Calculated properties

Within r2SCAN+rVV10//rev-vdW-DF2, the Langmuir–Hinshelwood step NH<sub>3</sub>* + O* → NH<sub>2</sub>* + OH* on the (111) surface of Rh precovered with 11.9 O per nm² (slab cell with a surface area of 1.01 nm²) (remark: not checked against measurements; the slab's lower magnetic state isn't used) is found to have a reaction energy (each species adsorbed separately) of 1.02 eV.